Calculated properties

Compound, System, Functional, Remark, Result
α-cristobalite SiO2(101) surface with 4.9 single silanol groups per nm², "band of the C-C stretch of CH bonded to two C and Hf (the higher in wavenumber of 2 such; 2 modes per cell) at the reacting site after the step O-Hf(C5H5)(NMe2)2* → O-HfH(C5H5)(NMe2)* + MeN=CH2 (earlier: HfCp(NMe2)3 binds at O-H and loses NMe2 as HNMe2), lateral cell size 1.6 nm²", DFT-PBEsol, not checked against measurements; the product may have lower forms, "infrared intensity (per cell, field normal to the surface) 0.2 km/mol"
otherwise H-covered Si(001)-2×1, "band of the Ge-H stretch of GeH bonded to three Si (one mode per cell) at the reacting site after the step Cl* + H* → HCl(g) (with one atom from each of two neighbouring top atoms that aren't dimerised (SiH-Cl and GeH-H); each site atom also has an outer H), 2.4 nm² cell", rev-vdW-DF2, not checked against measurements; the product may have lower forms, "infrared intensity (per cell, field normal to the surface) 24 km/mol"
"hydroxylated α-Al2O3(0001), with 15.3 bridging OH per nm²", "band of the O-H stretch of hydrogen-bonded OH bonded to two Al and Hf (the higher in wavenumber of 2 such; one mode per cell) at the reacting site after the step O-HfCl3* + H2O → O-HfCl2(OH)* + HCl (earlier: HfCl4 binds at O-H and loses Cl as HCl), 1.4 nm² cell", rev-vdW-DF2, not checked against measurements; the product may have lower forms, "infrared intensity (per cell, field normal to the surface) 4.2 km/mol"
(010) facet of beta-phase Ga2O3 hydroxylated to 5.8 terminal and 5.8 bridging OH sites per nm², "band of the Ga-O stretch of OH bonded to Ga (the highest in wavenumber of 3 such; 4 modes per cell), lateral cell size 1.4 nm²", DFT-PBEsol, "not checked against measurements; rough, from few k-points", "infrared intensity (per cell, summed over both in-plane directions) 120 km/mol"
pristine m-HfO2(-111) surface, "band of the antisymmetric C-H stretch of CH3 bonded to Si (6 modes per cell) at the reacting site after the step SiMe3(NMe2) → SiMe3* + NMe2*, lateral cell size 1.3 nm²", r2SCAN+rVV10, not checked against measurements; the product may have lower forms, "infrared intensity (per cell, field normal to the surface) 23 km/mol"
clean (0001) surface of ruthenium, "band of the antisymmetric B-Cl stretch of Cl bonded to B and Ru (mixed with the Ru-B stretch of B bonded to two Cl and three Ru; one mode per cell) at the reacting site after the step BCl3 → BCl2* + Cl*, lateral cell size 1.0 nm²", r2SCAN+rVV10, not checked against measurements; the product may have lower forms, "infrared intensity (per cell, field normal to the surface) 10 km/mol"
β-Si3N4(0001) with 6.0 NH2 and 6.0 NH per nm², "band of the umbrella of CH3 bonded to Si (2 modes per cell) at the reacting site after the step N-H* + SiMe3Cl → N-SiMe2Cl* + CH4, 1.5 nm² cell", rev-vdW-DF2, not checked against measurements; the product may have lower forms, "infrared intensity (per cell, field normal to the surface) 11 km/mol"
AlN(10-10) passivated with one NH2 group on every outermost Al and one H atom on every outermost N, "band of the Mo-Cl stretch of Cl bonded to Mo (one mode per cell) at the reacting site after the step N-H* + MoO2Cl2 → N-MoO2Cl* + HCl, lateral cell size 0.9 nm²", DFT-PBEsol, "not checked against measurements; the product may have lower forms; less sure, as it couples to atoms that were held", "infrared intensity (per cell, field normal to the surface) 6.4 km/mol"
fully passivated Ge(100)-2×1 with one OH on each dimer atom along one side of the row and one H on each along the other, "band of the Hf-N stretch of N bonded to two C and Hf (mixed with the rock of CH3 bonded to C; rock of CH3 bonded to N; the highest in wavenumber of 3 such; one mode per cell) at the reacting site after the step O-H* + Hf(NEtMe)4 → O-Hf(NEtMe)3* + HNEtMe, lateral cell size 1.3 nm²", r2SCAN+rVV10, "not checked against measurements; this method's intensities are noisy on Si and Ge, and weak ones by twofold or more; the product may have lower forms", "infrared intensity (per cell, field normal to the surface) 1.7 km/mol"
H-terminated Si0.5Ge0.5(100)-(2×1) (one H per dimer atom), "band of the Ge-H stretch of GeH bonded to two Ge and Si (one mode per cell) at the reacting site after the step Si-H* + Hf(NMe2)4 → Si-Hf(NMe2)3* + HNMe2, lateral cell size 1.2 nm²", DFT-PBEsol, "not checked against measurements; one random arrangement of the alloy; the product may have lower forms; rough, from few k-points", "infrared intensity (per cell, summed over both in-plane directions) 57 km/mol"